Calculated properties

F⁻ attack on a Hf(OH)$_{3}$-OHf(OH)$_{3}$ cluster representing HfO$_{2}$ with Hf–O bond rupture in aqueous medium, no further explicit waters, etchant at 1 mol/L, a path on which the metal first binds the new group / ωB97M-V/C-PCM//B3LYP-D4 (remark: this method missed its lab check; includes the metal's uptake of water; the metal may hold too few waters; with so few waters the separated reactants lie too high, so the etchant seems too reactive; forms with a further bridge, which can be much lower, were left out) / Gibbs free energy of the reactant complex relative to the separated reactants at 25 °C -53.9 kJ mol⁻¹ / Gibbs free energy of the first transition state (Hf-F bond formation) relative to the separated reactants at 25 °C -36.2 kJ mol⁻¹ / Gibbs free energy at 25 °C of intermediate Int1 (after the metal binds a new ligand other than water, before bond cleavage) referenced to the infinitely separated reactants -133.4 kJ mol⁻¹ / G(TS2) − G(separated reactants) for H transfer at 25 °C -10.5 kJ mol⁻¹ / Gibbs free energy of the second intermediate (bond intact, new non-water ligand on the metal) relative to the separated reactants at 25 °C -65.1 kJ mol⁻¹ / ΔG(separated reactants → Hf-O cleavage TS3) at 25 °C 0.7 kJ mol⁻¹
a polycrystalline fcc Rh interconnect line with a 2 nm nonconducting liner, trench twice as deep as wide, 295 K, diffuse walls, grains as long as the conductor is wide / r²SCAN + a Boltzmann-Landauer line model (remark: not checked against measurements; some of the line model's inputs missed their lab checks; the functionals differ widely on the bulk resistivity) / per-length wire resistance in a 10 nm wide trench 1380 Ω/μm / per-length wire resistance in a 15 nm wide trench 331 Ω/μm / per-length wire resistance in a 20 nm wide trench 138 Ω/μm / per-length wire resistance in a 50 nm wide trench 13.0 Ω/μm
a proton bound to O at the 180° domain wall on (100) in tetragonal PbTiO3, with a and b clamped to SrTiO3, charge +1, defect at (0.5, 0, 0.5) of the non-polar parent's cell, one defect per 65 Å² of wall / r²SCAN+rVV10 (remark: not checked against measurements; uncorrected for its images' field, which can attract the wall) / binding energy of the defect to the domain wall, positive for attraction 0.237 eV / absolute value of the defect energy difference between the two domains 0.001 eV
carbon (C) (Fd$\bar{3}$m, no. 227), in shear on (110) along [1-10], other stresses relaxed / r2SCAN / strain along the plane normal under 40.2% shear -0.9 % / strain along the plane normal under 42% shear -0.8 % / strain along the plane normal under 45.5% shear -0.2 %
gas-phase ion-pair process e⁻ + Ta(GeH$_{3}$)Cl$_{4}$ → TaCl$_{4}$⁺ + GeH$_{3}$⁻ + e⁻ / B2GP-PLYP-D3(BJ)//ωB97X-D3(BJ) (remark: not checked against measurements) / thermochemical threshold at 0 K 7.54 eV
interstitial H in a stack of amorphous SiO2 between Ru(0001) electrodes with 1.1 more O per nm², 1.1 Å from the electrode's outer plane at interface 1, 10.5×10¹³ per cm² / r2SCAN (remark: one site in one model) / defect-induced gain in Bader electrons of the electrode -0.28 / Bader charge of the H atom -0.29 e / length of the shortest bond formed by the H atom, with Ru 1.86 Å
bcc Mo bicrystal with an asymmetric Σ17 61.9° boundary, (1 $\bar{5}$ 5)/($\bar{7}$ $\bar{1}$ 1), containing interstitial O, site ranked 7 of 60 from the most stable by a learned potential, 0.71 solute atoms per nm² / PBEsol + Landauer transport (remark: the same calculation in r2SCAN missed its lab check on pure metals' clean boundaries; the solute changed the boundary's structure) / solute-induced increase in specific grain boundary resistance 0.082 fΩ m² / resistance-area product 0.981 fΩ m² / mean electron reflectivity seen from the (1 $\bar{5}$ 5) grain 53.8 % / mean electron reflectivity seen from the ($\bar{7}$ $\bar{1}$ 1) grain 56.1 % / area-normalized Landauer conductance 0.5603 ×10¹⁵ S/m²
a shorted capacitor of wurtzite AlN (0001) between Si-ended CoSi2(001) electrodes, 8 cation planes thick, fluorite-type CoSi2 strained to fit the film, abrupt single-domain model / PBEsol on r²SCAN+rVV10 geometries (remark: not checked against measurements; an electrode reconstructed) / out-of-plane internal field E$_{int}$ in the film (positive if parallel to the polarization) 6.1 MV/cm